{"compound": "graphite(0001) surface", "system": "one impact of a neutral 56 eV Ar atom, incident along the normal, aimed at a point 0.1 Å from the highest C atom, on a line that passes 0.10 Å from C at the top and 1.36 Å from C at the top, slab at 0 K", "method": "r²SCAN molecular dynamics", "remark": "the total energy wasn't well conserved; one trajectory, not a mean", "largest kinetic energy acquired by a recoiling C atom of the target [eV]": 20.52}